First-principles data

Compound  Space group  Case  Theory  Remark  Result
intermetallic Zr3Rh5  Cmcm  r²SCAN geometry, b < c < a setting  r²SCAN with spin–orbit coupling + Boltzmann transport with a constant relaxation time  the same calculation in r2SCAN missed its lab check on Hall coefficients for a constant mean free path; a component's sign depends on the scattering that is assumed  ordinary weak-field Hall coefficient at 295 K (negative if electron-like) (field along a) 4.82 ×10⁻¹⁰ m³/C; ordinary weak-field Hall coefficient at 295 K (negative if electron-like) (field along b) 2.03 ×10⁻¹⁰ m³/C; ordinary weak-field Hall coefficient at 295 K (negative if electron-like) (field along c) 3.14 ×10⁻¹⁰ m³/C; ordinary weak-field Hall coefficient at 295 K (negative if electron-like) (averaged over directions) 3.33 ×10⁻¹⁰ m³/C
intermetallic Ni2Ga  P63/mmc  cell and coordinates from the r²SCAN meta-GGA  LAK + Boltzmann transport with a constant relaxation time  the same calculation in r2SCAN missed its lab check on Hall coefficients for a constant mean free path; the lattice has imaginary phonons at 295 K in one or more functionals; a component's sign depends on the scattering that is assumed; so anisotropic that a polycrystal's value can lie far from the mean  ordinary weak-field Hall coefficient at 295 K (negative if electron-like) (field along a) -0.464 ×10⁻¹⁰ m³/C; ordinary weak-field Hall coefficient at 295 K (negative if electron-like) (field along c) 1.82 ×10⁻¹⁰ m³/C; ordinary weak-field Hall coefficient at 295 K (negative if electron-like) (averaged over directions) 0.296 ×10⁻¹⁰ m³/C
Y2Zn17  R-3m  r2SCAN structure  r²SCAN with spin–orbit coupling + Boltzmann transport with a constant mean free path  the same calculation in r2SCAN missed its lab check; the mean Hall coefficient's sign depends on the scattering that is assumed; may not be converged  ordinary weak-field Hall coefficient at 295 K (negative if electron-like) (field along a) 0.655 ×10⁻¹⁰ m³/C; ordinary weak-field Hall coefficient at 295 K (negative if electron-like) (field along c) 2.21 ×10⁻¹⁰ m³/C; ordinary weak-field Hall coefficient at 295 K (negative if electron-like) (averaged over directions) 1.17 ×10⁻¹⁰ m³/C
intermetallic SrPdSn3  I4mm  cell and coordinates from the r²SCAN meta-GGA  r²SCAN with spin–orbit coupling + Boltzmann transport with a constant mean free path  the same calculation in r2SCAN missed its lab check; a component's sign depends on the scattering that is assumed  ordinary weak-field Hall coefficient at 295 K (negative if electron-like) (field along a) -1.29 ×10⁻¹⁰ m³/C; ordinary weak-field Hall coefficient at 295 K (negative if electron-like) (field along c) 2.50 ×10⁻¹⁰ m³/C; ordinary weak-field Hall coefficient at 295 K (negative if electron-like) (averaged over directions) -0.027 ×10⁻¹⁰ m³/C
NbNiAs2 (niobium nickel arsenide)  Pnma  structure optimized with r2SCAN, axes chosen so that c > a > b  PBEsol + Boltzmann transport with a constant relaxation time  the same calculation in r2SCAN missed its lab check on Hall coefficients for a constant mean free path  ordinary weak-field Hall coefficient at 295 K (negative if electron-like) (field along a) 8.90 ×10⁻¹⁰ m³/C; ordinary weak-field Hall coefficient at 295 K (negative if electron-like) (field along b) 1.98 ×10⁻¹⁰ m³/C; ordinary weak-field Hall coefficient at 295 K (negative if electron-like) (field along c) 0.248 ×10⁻¹⁰ m³/C; ordinary weak-field Hall coefficient at 295 K (negative if electron-like) (averaged over directions) 3.71 ×10⁻¹⁰ m³/C
CaRu2P2  I4/mmm  r2SCAN structure  r²SCAN with spin–orbit coupling + Boltzmann transport with a constant mean free path  the same calculation in r2SCAN missed its lab check  ordinary weak-field Hall coefficient at 295 K (negative if electron-like) (field along a) 2.31 ×10⁻¹⁰ m³/C; ordinary weak-field Hall coefficient at 295 K (negative if electron-like) (field along c) -3.52 ×10⁻¹⁰ m³/C; ordinary weak-field Hall coefficient at 295 K (negative if electron-like) (averaged over directions) 0.365 ×10⁻¹⁰ m³/C
Bi7Cu4S12 (bismuth copper sulfide)  C2/m  r²SCAN geometry, b < c < a setting  r²SCAN + Boltzmann transport with a constant mean free path  this method missed its lab check; a component's sign depends on the scattering that is assumed; so anisotropic that a polycrystal's value can lie far from the mean  ordinary weak-field Hall coefficient at 295 K (negative if electron-like) (averaged over directions) -75.6 ×10⁻¹⁰ m³/C
Nb5Pd4P4 (niobium palladium phosphide)  I4/m  cell and coordinates from the r²SCAN meta-GGA  r²SCAN + Boltzmann transport with a constant mean free path  this method missed its lab check  ordinary weak-field Hall coefficient at 295 K (negative if electron-like) (field along a) 1.22 ×10⁻¹⁰ m³/C; ordinary weak-field Hall coefficient at 295 K (negative if electron-like) (field along c) 6.86 ×10⁻¹⁰ m³/C; ordinary weak-field Hall coefficient at 295 K (negative if electron-like) (averaged over directions) 3.10 ×10⁻¹⁰ m³/C
Hf3Ni2Si3 (hafnium nickel silicide)  Cmcm  r2SCAN-relaxed structure, a < b < c  r²SCAN + Boltzmann transport with a constant relaxation time  this method missed its lab check on Hall coefficients for a constant mean free path  ordinary weak-field Hall coefficient at 295 K (negative if electron-like) (field along a) -1.76 ×10⁻¹⁰ m³/C; ordinary weak-field Hall coefficient at 295 K (negative if electron-like) (field along b) 2.34 ×10⁻¹⁰ m³/C; ordinary weak-field Hall coefficient at 295 K (negative if electron-like) (field along c) 7.03 ×10⁻¹⁰ m³/C; ordinary weak-field Hall coefficient at 295 K (negative if electron-like) (averaged over directions) 2.54 ×10⁻¹⁰ m³/C
D0c Pt3Al  -  cell and coordinates from the r²SCAN meta-GGA  r²SCAN + Boltzmann transport with a constant relaxation time  this method missed its lab check on Hall coefficients for a constant mean free path; the lattice has imaginary phonons at 295 K in one or more functionals; the mean Hall coefficient's sign depends on the scattering that is assumed  ordinary weak-field Hall coefficient at 295 K (negative if electron-like) (field along a) 0.643 ×10⁻¹⁰ m³/C; ordinary weak-field Hall coefficient at 295 K (negative if electron-like) (field along c) 2.46 ×10⁻¹⁰ m³/C; ordinary weak-field Hall coefficient at 295 K (negative if electron-like) (averaged over directions) 1.25 ×10⁻¹⁰ m³/C
Bi5Cu4S10 (bismuth copper sulfide)  C2/m  r²SCAN geometry, b < c < a setting  PBEsol + Boltzmann transport with a constant mean free path  the same calculation in r2SCAN missed its lab check; a component's sign depends on the scattering that is assumed; so anisotropic that a polycrystal's value can lie far from the mean  ordinary weak-field Hall coefficient at 295 K (negative if electron-like) (averaged over directions) 16.4 ×10⁻¹⁰ m³/C
MgCu2  Fd-3m  r2SCAN structure  LAK + Boltzmann transport with a constant relaxation time  the same calculation in r2SCAN missed its lab check on Hall coefficients for a constant mean free path  ordinary weak-field Hall coefficient at 295 K (negative if electron-like) -1.17 ×10⁻¹⁰ m³/C
La3Pd5Si (lanthanum palladium silicide)  Imma  r²SCAN meta-GGA geometry, axes labelled b, c, a from longest to shortest  r²SCAN + Boltzmann transport with a constant mean free path  this method missed its lab check  ordinary weak-field Hall coefficient at 295 K (negative if electron-like) (field along a) -8.71 ×10⁻¹⁰ m³/C; ordinary weak-field Hall coefficient at 295 K (negative if electron-like) (field along b) -2.78 ×10⁻¹⁰ m³/C; ordinary weak-field Hall coefficient at 295 K (negative if electron-like) (field along c) -3.77 ×10⁻¹⁰ m³/C; ordinary weak-field Hall coefficient at 295 K (negative if electron-like) (averaged over directions) -5.08 ×10⁻¹⁰ m³/C
MgZn2-type Na2Ba  -  cell and coordinates from the r²SCAN meta-GGA  HSE06 + Boltzmann transport with a constant mean free path  the same calculation in r2SCAN missed its lab check; a lower, magnetic state may exist  ordinary weak-field Hall coefficient at 295 K (negative if electron-like) (field along a) -5.71 ×10⁻¹⁰ m³/C; ordinary weak-field Hall coefficient at 295 K (negative if electron-like) (field along c) -10.5 ×10⁻¹⁰ m³/C; ordinary weak-field Hall coefficient at 295 K (negative if electron-like) (averaged over directions) -7.29 ×10⁻¹⁰ m³/C
LaRhSi3 (lanthanum rhodium silicide)  I4mm  cell and coordinates from the r²SCAN meta-GGA  r²SCAN with spin–orbit coupling + Boltzmann transport with a constant mean free path  the same calculation in r2SCAN missed its lab check  ordinary weak-field Hall coefficient at 295 K (negative if electron-like) (field along a) 0.490 ×10⁻¹⁰ m³/C; ordinary weak-field Hall coefficient at 295 K (negative if electron-like) (field along c) 2.27 ×10⁻¹⁰ m³/C; ordinary weak-field Hall coefficient at 295 K (negative if electron-like) (averaged over directions) 1.08 ×10⁻¹⁰ m³/C
1H-CaAlSi  P-6m2  cell and coordinates from the r²SCAN meta-GGA  r²SCAN + Boltzmann transport with a constant mean free path  this method missed its lab check; the mean Hall coefficient's sign depends on the scattering that is assumed  ordinary weak-field Hall coefficient at 295 K (negative if electron-like) (field along a) -0.195 ×10⁻¹⁰ m³/C; ordinary weak-field Hall coefficient at 295 K (negative if electron-like) (field along c) -1.78 ×10⁻¹⁰ m³/C; ordinary weak-field Hall coefficient at 295 K (negative if electron-like) (averaged over directions) -0.725 ×10⁻¹⁰ m³/C
Re3N  P-6m2  r2SCAN structure  r²SCAN + Boltzmann transport with a constant mean free path  this method missed its lab check  ordinary weak-field Hall coefficient at 295 K (negative if electron-like) (field along a) 0.223 ×10⁻¹⁰ m³/C; ordinary weak-field Hall coefficient at 295 K (negative if electron-like) (field along c) -1.91 ×10⁻¹⁰ m³/C; ordinary weak-field Hall coefficient at 295 K (negative if electron-like) (averaged over directions) -0.487 ×10⁻¹⁰ m³/C
SrCu2Sb2  P4/nmm  r2SCAN structure  LAK + Boltzmann transport with a constant relaxation time  the same calculation in r2SCAN missed its lab check on Hall coefficients for a constant mean free path; so anisotropic that a polycrystal's value can lie far from the mean  ordinary weak-field Hall coefficient at 295 K (negative if electron-like) (field along a) 5.84 ×10⁻¹⁰ m³/C; ordinary weak-field Hall coefficient at 295 K (negative if electron-like) (field along c) 1.38 ×10⁻¹⁰ m³/C; ordinary weak-field Hall coefficient at 295 K (negative if electron-like) (averaged over directions) 4.36 ×10⁻¹⁰ m³/C
Mg2Rh5GeB2  P4/mbm  cell and coordinates from the r²SCAN meta-GGA  PBEsol + Boltzmann transport with a constant mean free path  the same calculation in r2SCAN missed its lab check  ordinary weak-field Hall coefficient at 295 K (negative if electron-like) (field along a) 11.8 ×10⁻¹⁰ m³/C; ordinary weak-field Hall coefficient at 295 K (negative if electron-like) (field along c) 9.17 ×10⁻¹⁰ m³/C; ordinary weak-field Hall coefficient at 295 K (negative if electron-like) (averaged over directions) 10.9 ×10⁻¹⁰ m³/C
L10 PdCd  -  cell and coordinates from the r²SCAN meta-GGA  HSE06 + Boltzmann transport with a constant mean free path  the same calculation in r2SCAN missed its lab check; the mean Hall coefficient's sign depends on the scattering that is assumed  ordinary weak-field Hall coefficient at 295 K (negative if electron-like) (field along a) -0.533 ×10⁻¹⁰ m³/C; ordinary weak-field Hall coefficient at 295 K (negative if electron-like) (field along c) 1.09 ×10⁻¹⁰ m³/C; ordinary weak-field Hall coefficient at 295 K (negative if electron-like) (averaged over directions) 0.008 ×10⁻¹⁰ m³/C
intermetallic Zr2Ga3  Fdd2  r²SCAN meta-GGA geometry, axes labelled b, a, c from longest to shortest  r²SCAN with spin–orbit coupling + Boltzmann transport with a constant mean free path  the same calculation in r2SCAN missed its lab check  ordinary weak-field Hall coefficient at 295 K (negative if electron-like) (field along a) 3.46 ×10⁻¹⁰ m³/C; ordinary weak-field Hall coefficient at 295 K (negative if electron-like) (field along b) 1.28 ×10⁻¹⁰ m³/C; ordinary weak-field Hall coefficient at 295 K (negative if electron-like) (field along c) 9.13 ×10⁻¹⁰ m³/C; ordinary weak-field Hall coefficient at 295 K (negative if electron-like) (averaged over directions) 4.62 ×10⁻¹⁰ m³/C
β-NbPt3  -  r2SCAN-relaxed structure, a < b < c  PBEsol + Boltzmann transport with a constant relaxation time  the same calculation in r2SCAN missed its lab check on Hall coefficients for a constant mean free path; the mean Hall coefficient's sign depends on the scattering that is assumed; so anisotropic that a polycrystal's value can lie far from the mean  ordinary weak-field Hall coefficient at 295 K (negative if electron-like) (averaged over directions) 1.34 ×10⁻¹⁰ m³/C
intermetallic LuZn3  Pnma  structure optimized with r2SCAN, axes chosen so that c > a > b  r²SCAN with spin–orbit coupling + Boltzmann transport with a constant relaxation time  the same calculation in r2SCAN missed its lab check on Hall coefficients for a constant mean free path; a component's sign depends on the scattering that is assumed  ordinary weak-field Hall coefficient at 295 K (negative if electron-like) (field along a) 5.70 ×10⁻¹⁰ m³/C; ordinary weak-field Hall coefficient at 295 K (negative if electron-like) (field along b) 0.255 ×10⁻¹⁰ m³/C; ordinary weak-field Hall coefficient at 295 K (negative if electron-like) (field along c) 4.20 ×10⁻¹⁰ m³/C; ordinary weak-field Hall coefficient at 295 K (negative if electron-like) (averaged over directions) 3.38 ×10⁻¹⁰ m³/C
La3TiSb5 (lanthanum titanium antimonide)  P63/mcm  cell and coordinates from the r²SCAN meta-GGA  r²SCAN with spin–orbit coupling + Boltzmann transport with a constant mean free path  the same calculation in r2SCAN missed its lab check; without dispersion, so weakly bound layers or chains may lie too far apart; the mean Hall coefficient's sign depends on the scattering that is assumed; so anisotropic that a polycrystal's value can lie far from the mean  ordinary weak-field Hall coefficient at 295 K (negative if electron-like) (field along a) 6.95 ×10⁻¹⁰ m³/C; ordinary weak-field Hall coefficient at 295 K (negative if electron-like) (field along c) -27.6 ×10⁻¹⁰ m³/C; ordinary weak-field Hall coefficient at 295 K (negative if electron-like) (averaged over directions) -4.56 ×10⁻¹⁰ m³/C